Computed values

We ran a mean-field microkinetic model on RPBE//rev-vdW-DF2 (worse than guessing on published processes) on thermal ALD of TaN on N-terminated ε-TaN(10-11) from TaF5, then (CH3)2NNH2 (doses: 10 Pa for 2 s then 100 Pa for 10 s, with 5 s purges) (remark: this model missed its lab check; the model lacks some of a nitride's states, so a lack of growth may be false; no growth of TaN, with solid C favoured; that may be false, as this functional puts deposition too far uphill; not yet steady) and found that its net N growth per cycle (300 °C) is 0.00 atoms/nm² and its net Ta growth per cycle (300 °C) is 0.00 atoms/nm².